When the (110) surface of chalcopyrite BeSnAs2 (I-42d) is calculated with the study of adsorption in HSE06+D4 (starting from r2SCAN's structures), the HSE06+D4 adsorption energy of sulfur is -0.34 eV.